DFT results

At the DFT (LDA) level, Cu5PtCo2 (Cmmm) shows a density of states within about 0.4 eV of the Fermi level of 0.966 states/eV per atom, a spin polarisation near the Fermi level of -65.51 % and a largest spin moment on one atom of 1.541 μB.
According to hybrid DFT (HSE06), La4Y2O9 (Cm) has a lattice constant a of 19.87 Å, a lattice constant b of 3.851 Å and a lattice constant c of 6.042 Å.
According to r2SCAN+rVV10, cobalt incorporated on the zinc sublattice in ZnCuNiTa (F-43m) (1 in every 8 substituted) has a density of states within about 0.4 eV of the Fermi level of 0.485 states/eV per atom, a spin polarisation near the Fermi level of -0.36 %, a net spin moment of the cell of 1.623 μB and a largest spin moment on one atom of 1.940 μB.
According to hybrid DFT (HSE06), a (101) film of Sr3Co2O4Cl2 (about 8 Å thick, with Ni for the outermost Co) (remark: doubtful: the run may have ended in a false, metastable or unconverged electronic or spin state) has a computed band gap of 0.00 eV.
According to DFT-PBEsol, the RhLa2MgO6 (010) surface (P2_1/c) (5.6 Å thick film) has a surface energy of 1.37 J/m2.
According to DFT-PBEsol, the Ga2In3Te5 (100) surface (C2/m) (10.9 Å thick film) (remark: doubtful) has a density of states within about 0.2 eV of the Fermi level of 0.235 states/eV per atom.
At the optB88-vdW level, indium incorporated on the tantalum sublattice in TaS2 (R-3m) (doped with 25% indium) shows a density of states within about 0.4 eV of the Fermi level of 0.374 states/eV per atom.
At the hybrid DFT (HSE06) level, Pt substituting for Pd in Y3IrPd2Al3 (P31m) (1 in 6) shows a density of states within about 0.4 eV of the Fermi level of 0.534 states/eV per atom.
At the PET-OMat-S (machine-learned potential) level, HfNi2B2 (I4/mmm) shows a bulk modulus of 236 GPa.
According to DFT-PBEsol, Al2InAs3 (Pmn2_1) has a computed smallest direct gap of 0.810 eV.
According to DFT (LDA), Hf4Zr4Mo3WIr4 (P-43m) has a density of states within about 0.4 eV of the Fermi level of 0.722 states/eV per atom and an energy of mixing from HfZrMoIr and HfZrWIr in the F-43m structure of 0.052 meV/atom.
At the DFT-PBEsol level, CoGdBC (Cc) shows a mean distance from C to its nearest neighbour of 1.502 Å and a mean distance from B to its nearest neighbour of 1.502 Å.